Simulation summary

ordered In$_{0.5}$Al$_{0.5}$S(100) slab [I4/mcm, no. 140], t$_{film}$ = 3.9 Å / DFT (PBEsol) / surface energy per unit area: 0.31 J/m2
NbV$_2$ [Fd-3m, no. 227] / HSE12 / density of states within about 0.4 eV of the Fermi energy: 0.978 states/eV per atom
Ta3WS7Se [Cm] / DFT (r2SCAN) / density of states within about 0.4 eV of the Fermi energy: 0.485 states/eV per atom
Nb$_4$SiC$_2$ [Cmcm, no. 63] / hybrid DFT (HSE06) / density of states within about 0.4 eV of the Fermi energy: 0.322 states/eV per atom
SrMgSe$_2$ [R-3m, no. 166] / r2SCAN+SOC / calculated minimum direct energy gap: 2.951 eV
Ca$_2$Cu [Pnma, no. 62] / DFT (PBEsol) / formation energy per atom: -0.08 eV/atom
WMo, (100) film, about 8 Å thick / rev-vdW-DF2 / vacuum work function: 4.25 eV
CoPt$_2$Ni$_2$ [I4mm, no. 107], neutral cobalt on the nickel site ($\mathrm{Co_{Ni}}$) (next to 4 Co, 4 Ni and 4 Pt), 25-atom supercell / DFT (r2SCAN) / density of states within about 0.4 eV of the Fermi energy: 0.967 states/eV per atom / spin polarization P close to the Fermi level: -64.17 % / total spin magnetic moment of the cell: 23.01 μB / maximum spin magnetic moment on a single atom: 2.156 μB